DFT results

When gaseous SbH2(OSiMe3) (name: dihydrido(trimethylsiloxo)antimony) is calculated with r2SCAN-D4//ωB97X-D3(BJ) (remark: not checked against measurements), the IP_vert is 9.01 eV, the adiabatic ionization energy (cation is a weakly bound complex of fragments) is 8.27 eV, the adiabatic electron affinity (AEA) is 0.44 eV and the vertical detachment energy of the anion is 2.11 eV.